DFT results

When Ca on Y's site next to Hf on Y's site in cubic Y2O3 in Ia-3 (charge -1, spin 1/2, on the Y site with 6 O at a mean 2.28 Å and the Y site with 6 O at a mean 2.28 Å, about C1 symmetry, nucleus: Y with 6 O at 2.24 to 2.38 Å, 3.8 Å from the atom with the most spin) is calculated with PBEsol on HSE06 geometries (remark: hardly checked against measurements for such a metal; the orbital term is left out, and may be large; the isotropic part lacks core polarization), the isotropic ⁸⁹Y hyperfine coupling a is -30.1 MHz and the axial ⁸⁹Y hyperfine coupling b (A∥ = a + 2b) is -2.76 MHz. When a pair made of a Ca atom occupying an Al lattice site and an Y atom occupying an Al lattice site (Ca_Al–Y_Al) in sapphire (aluminum(III) oxide) (charge 0, spin 1/2, about C1 symmetry, nucleus: Y with 8 O at 2.07 to 3.00 Å, part of the defect, 4.13 Å from the atom with the most spin) is calculated with PBEsol on HSE06 geometries (remark: the isotropic part lacks core polarization), the isotropic ⁸⁹Y hyperfine coupling a is -6.33 MHz and the axial ⁸⁹Y hyperfine coupling b (A∥ = a + 2b) is -5.60 MHz. We ran r2SCAN on HSE06 geometries on a pair made of an Y atom occupying a Hf lattice site and an Y atom occupying a Hf lattice site (Y_Hf–Y_Hf) in HfO2 (hafnium(IV) oxide) in Pca2_1, no. 29 (charge -1, spin 1/2, about C1 symmetry, nucleus: Y with 8 O at 2.15 to 3.02 Å, part of the defect, 2.38 Å from the atom with the most spin) (remark: this charge is never the stable one; the electron may be partly the host's own; the isotropic part lacks core polarization) and found that its isotropic ⁸⁹Y hyperfine coupling a is 1.19 MHz and its axial ⁸⁹Y hyperfine coupling b (A∥ = a + 2b) is -0.56 MHz. We ran DD-PBE0 on HSE06 geometries on a pair made of an Y atom occupying a Zr lattice site and an Y atom occupying a Zr lattice site (Y_Zr–Y_Zr) in monoclinic zirconium(IV) oxide (charge -1, spin 1/2, about C1 symmetry, nucleus: Y with 7 O at 2.18 to 2.34 Å, part of the defect, 2.34 Å from the atom with the most spin) (remark: this charge is never the stable one; the isotropic part lacks core polarization) and found that its isotropic ⁸⁹Y hyperfine coupling a is 4.19 MHz and its axial ⁸⁹Y hyperfine coupling b (A∥ = a + 2b) is 0.12 MHz.